Calculated properties

r2SCAN meta-GGA run on PbSSeSn [No. 160], P = 4.5 GPa finished: ΔV/V = -6.973 %
MACE-MPA-0 (machine-learned potential) run on galena (lead(II) sulfide), +1% uniaxial strain parallel to [110] finished: strain energy Es = 0.434 meV per atom, uniaxial stress (+ tensile, − compressive) = 0.513 GPa
r2SCAN meta-GGA run on PtRu₂Y₃ [No. 123] finished: volumetric mass density = 9.189 g/cm^3, mean NN distance = 2.941 angstrom, lattice parameter a = 3.446 angstrom, c = 10.10 angstrom, mean distance d_avg of the 14 nearest atoms from the Pt site = 3.171 angstrom
PET-OMAD-S+D3(BJ) (machine-learned potential) run on ClHHg [No. 1] finished: Voigt–Reuss–Hill shear modulus = 6.08 GPa, Hill Young's modulus EH = 15.35 GPa, νH = 0.262, polycrystalline longitudinal sound velocity = 1.720 km/s, vt (polycrystal) = 0.977 km/s, Debye characteristic temperature from elastic data = 118.0 K
DSH run on Ga2AlP3 [I-4m2], -0.75% biaxial strain in the (001) plane finished: calculated Eg (direct) = 2.708 eV
PET-MAD-S 1.6 (machine-learned potential) run on Cl₆NaRbTe [No. 149] finished: Voigt–Reuss–Hill shear modulus = 4.24 GPa, Hill Young's modulus EH = 11.34 GPa, C11 = 20.84 GPa, C12 = 11.91 GPa, C13 = 8.88 GPa, C33 = 11.56 GPa
WC run on As₂BrCClSr₂ [No. 8], -1.5% uniaxial strain parallel to [010] finished: calculated Eg (direct) = 1.197 eV
GGA-PBEsol run on Cl₄I₂InNa₃ [No. 2] finished: εs = 9.2